[PBEsol ΔSCF on r2SCAN+rVV10 geometries] α-cristobalite SiO2(101) surface with 4.9 single silanol groups per nm², C atom (in C7H12HfN; bonded to 3 H and N; C-N 1.45 Å) of the adsorbed product of the step O-Hf(C5H5)(NMe2)2* + H2 → O-HfH(C5H5)(NMe2)* + HNMe2 (earlier: HfCp(NMe2)3 binds at O-H and loses NMe2 as HNMe2), adsorbed at a surface density of 0.61 × 10¹⁴ per cm² (remark: not checked against measurements; the product may have lower forms): C 1s BE shift with respect to C attached to 3 H and one N in the free CpHf(NMe2)3 molecule = 0.22 eV